Calculations on an adatom of F on free-standing monolayer PdS2 (pentagonal) with HSE06 (remark: such sites, shapes and spins missed their lab check) yield a F atom height h relative to the outer atomic plane of the sheet at charge 0 of 1.75 Å, a Bader charge on F (q = 0) of -0.62 e, a net magnetic moment from spin at q = -1 of 0.0 Bohr magnetons, a d(F–S) to the nearest neighbour at q = -1 of 1.79 Å, a F atom height h relative to the outer atomic plane of the sheet at charge -1 of 1.77 Å and a Bader charge on F (q = -1) of -0.68 e.
Calculations on a free pair of neutral aluminum and cobalt atoms (state: lowest found, energy reference: free atoms) with scalar-relativistic LDA (remark: not checked against measurements) yield an energy relative to the separated atoms at R = 0.45 Å of 943.6 eV, an energy relative to the separated atoms at R = 0.5 Å of 693.4 eV, an energy relative to the separated atoms at R = 0.6 Å of 398.6 eV, an energy relative to the separated atoms at R = 0.7 Å of 241.5 eV, an energy relative to the separated atoms at R = 0.8 Å of 144.2 eV and an energy relative to the separated atoms at R = 0.9 Å of 84.79 eV.
With HSE06 (relaxed in HSE06), we obtain for interstitial O in amorphous InGaZnO4 (cooled at 3 K/ps) (at a site where it rests at charge 0 as a peroxide ion, with O bonded to Ga at 2.06 Å, In at 2.37 Å, In at 2.44 Å, and O bonded to Ga at 1.86 Å, In at 2.44 Å, Fermi level at the conduction band minimum, against ½O2) (remark: a learned potential made the glass; not checked against measurements, and a related check on crystals missed; one site in one model) a ΔEf (charge -1) of 0.35 eV and a ΔEf (charge -2) of -1.05 eV.
Calculations on N2O(a) → NO(a) + N(a) on the Ni(111) facet with r2SCAN+rVV10//rev-vdW-DF2 (remark: not checked against measurements) yield a reaction energy with each species adsorbed separately of -1.28 eV.
Calculations on the reaction Al-O + CH3OH → Al-OCH3 + H-O of one molecule with one Al-O bond in amorphous Al2O3 (at one 1.91 Å bond picked as typical, with the attacked Al bonded to 5 O, and the leaving O to 4 Al at angles of 91°, 92° and 156° to the bond) with r2SCAN+rVV10 (remark: this method missed its lab check on reaction energies; a learned potential made the glass; other bonds change too; the search is unsure in glasses with a metal; the attacked bond doesn't fully break; includes a lasting rearrangement of the glass) yield a ΔG of reaction at 25 °C, 1 bar per gas of 4.09 eV, a ΔG of reaction at 400 °C, 1 bar per gas of 4.88 eV and a ΔG of reaction at 900 °C, 1 bar per gas of 5.90 eV.
With LDA, we obtain for rutile-type TiO2 with 1 substitutional Pb on the Ti sublattice and 1 vacancy on the O sublattice per 16-formula-unit cell (lowest-energy ordering found, stress-free Cm structure, ideal rutile setting with a ≤ b, clamped single-domain response at 0 K) (remark: the same calculation in r2SCAN+rVV10 missed its lab check; the rutile cell is partly reconstructed; the rutile cell can't hold a distortion that may lower it; the cell is polar, so this may be a frozen ferroelectric's response; undoped rutile TiO2 comes out much too soft) an isotropic average of the static dielectric tensor of 141, a static dielectric constant ε0 in the a direction of 92.1, a total (electronic + ionic) dielectric constant along b of 92.1 and a static εr along c of 238.
With ωB97X-D3(BJ), we obtain for the post-reaction complex of the ligand exchange MoO2Cl2 + Zn(C2H5)2 → MoO2(C2H5)Cl + Zn(C2H5)Cl in the gas phase (multiplicity: singlet) a separation of the zinc and chlorine atoms between which the reaction forms a bond of 2.23 Å and a MBO of the Zn–Cl bond that forms in the reaction of 0.66.
With ωB97M-V/SMD//B3LYP-D4, we obtain for the Si–F bond-breaking reaction of Si(SiH3)3–F, a cluster model for Si following halogen-based etching, with OH⁻(aq) (associative attack at 1 molar etchant, with 6 more water molecules included explicitly) (remark: this method missed its lab check; the change with temperature is unreliable; rough, as its top isn't a saddle) a Gibbs free energy barrier at 80 °C (largest rise from the reactants or any preceding minimum) of 30.2 kJ/mol and a log10 of the Eyring rate constant per bond (s⁻¹) at 80 °C and 1 M etchant of 8.4.
With r2SCAN + a Boltzmann size-effect model, we obtain for θ-CuAl2 [I4/mcm] ((001) top surface, current along [100], single crystal with fully diffuse surfaces) (remark: not checked against measurements; its bulk resistivity comes from a calculation that missed its lab check) a resistivity of a 5 nm wide square wire at 295 K of 25.8 micro-ohm cm, a resistivity of a 10 nm wide square wire at 295 K of 15.5 micro-ohm cm and a resistivity of a 20 nm wide square wire at 295 K of 10.3 micro-ohm cm.
Calculations on the aqueous conversion of [Hf(SO4)(OH)2(H2O)3] (distorted octahedral, singlet, ligand bound by 1 sulfuryl O) to [Hf(SO4)(OH)2(H2O)4] (dodecahedral, singlet, ligand bound by 2 sulfuryl O) (balanced by liquid water; ligand, in any protonation state: sulfate) with ωB97M-V/SMD//B3LYP-D4 with no outer waters (remark: not checked against measurements) yield a standard ΔG at 25 °C of 11.5 kJ/mol.
Calculations on an O vacancy (charge +2; 2.9 Å into the amorphous Al2O3 from the interface at the N face (000-1) of Al0.25Ga0.75N; nearest its centre are Al at 2.2 Å, O at 2.2 Å and Al at 2.3 Å) in a stack of Al2O3/Al0.25Ga0.75N(0001) stack with PBEsol on HSE06 geometries (remark: atoms' shifts narrowly missed their lab check; one small model of the interface; the glass has partly ordered; includes a wider rearrangement of the stack; atoms move off their sites) yield a defect-induced initial-state ΔEB(Al 2p) for one atom at a distance of 3.4 Å from the defect center of 1.89 eV, an initial-state contribution to the defect-induced Al 2p binding-energy shift ΔEB of an individual atom 3.5 Å from the defect center (algebraically lower of 2 distinct shifts at that distance) of 1.11 eV, an initial-state Al 2p core-level shift (CLS) in binding energy due to the defect for a single atom at 3.5 Å from its centre (higher in value of 2 inequivalent sites there) of 1.50 eV and a defect-induced initial-state ΔEB(Al 2p) for one atom at a distance of 3.6 Å from the defect center of 0.87 eV.
With transition-state theory on rev-vdW-DF2//r2SCAN+rVV10, we obtain for the reaction SiMe2Cl2 → SiC2H6Cl* + Cl* (SiMe2Cl2 = dichlorodimethylsilane) on amorphous Si3N4 film surface with NH2 and NH site densities of 4.3 and 4.3 nm⁻², respectively (A = 1.16 nm², P = 10 Pa) (remark: this method missed its lab check on sticking probabilities; its edge-sharing tetrahedra may be unusually reactive; one patch of a glass that a learned potential made; the slab has a lower form; with estimated vibrations) a log k (base 10, k in s⁻¹) for the surface reaction from the adsorbed state at 250 °C of 5.1.